- Ni9YLa2 [R-3m], +2.25% shear strain between [0001] and [1-100]: DFT-PBEsol density of states within about 0.4 eV of the Fermi energy 0.963 states/eV per atom, elastic strain energy 1.103 meV per atom, shear stress τ 1.086 GPa
- U4Te3O4 [I4/mmm], +3% uniaxial strain along [001]: DFT-HSE06 (remark: doubtful) density of states within about 0.4 eV of the Fermi energy 0.476 states/eV per atom, spin polarization P close to the Fermi level 97.30 %